Computed values

InHgAsSe in R3m, no. 160 by PBEsol (remark: without LO-TO splitting) → highest phonon wavenumber at q = 0 (without LO–TO splitting) 215 1/cm
PtCr in Pmma, no. 51 by r2SCAN → volume 15 Å³ per atom
AlInCu2S2Se2 in P1, no. 1 by r2SCAN → volume 21 Å³ per atom
SbS in P-3m1 by rVV10 → second-order elastic constant C44 22.13 GPa, ν (Hill average) 0.280
OF2 in Pnma, at 2 GPa by HSE06+D3(BJ) → calculated lowest direct bandgap 5.261 eV
AlRu7 in I4/mmm, no. 139 by HSE06 → calculated band gap Eg 0.0 eV
Cu2Ni2IrCo in C2/m, no. 12, on the lattice of CoIrPt2Cu2 by rMS-RPBEl → net magnetization 0.6 Bohr magnetons per atom
Cd4BeMgS6 in Cm, no. 8 by TASK → calculated lowest direct bandgap 3.398 eV